Calculated properties

a-In-Zn-O (cation ratio In:Zn = 2:1), O atom (bonded to 4 In; 3.10 Å from the defect) at an O vacancy (charge +2; the missing O was bonded to 2 In and 2 Zn; nearest metals Zn at 2.0 Å, In at 2.2 Å, Zn at 2.3 Å, In at 2.4 Å and In at 3.6 Å) | r²SCAN (remark: not checked against measurements; a learned potential made the glass; includes a lasting rearrangement of the glass; without the cell's charged background, about 0.2 eV higher per unit of positive charge; with the core hole its sign may differ) | initial-state O 1s binding-energy shift (relative to its element's mean in the defect-free film): -0.34 eV | initial-state O 1s binding-energy shift (relative to the same atom without the defect): -0.11 eV
uncovered (110) face of tantalum, Cl atom (bonded to 3 Ta of the surface) of the adsorbed product of the step AlCl3 → AlCl2* + Cl*, coverage 0.81 per nm² | PBEsol ΔSCF on r²SCAN+rVV10 geometries (remark: not checked against measurements; the product may have lower forms) | core-level Cl 2p3/2 binding-energy shift (relative to Cl bonded to Al in gaseous AlCl3, after adding the adsorbate-free surface's work function): -1.80 eV
diamond cubic Si (space group Fd-3m), Zn on Si's site next to interstitial Si, net spin 0 μB at charge +2 and 1 μB at charge +1 | HISS (remark: it has rearranged away from the named sites) | mass-weighted displacement ΔQ between the charge states (+2/+1): 0.28 amu^½ Å | largest displacement of an atom between the charge states (+2/+1): 0.01 Å
β-Si3N4(0001) with 6.0 × 10^14 cm⁻² NH2 and 6.0 × 10^14 cm⁻² NH, etch step (*N)2SiF2 + HCl(g) → (*N)SiClF2 + *NH (HCl breaking the Si-N back bond; once the site has reacted with 1 HF; the site also has a dative bond to *NH2), 1.50 nm² cell | HSE06-D3(BJ)//r²SCAN+rVV10 (remark: not checked against measurements; other bonds change too) | reaction energy (from the separated reactants to the product, at the best site found): -0.97 eV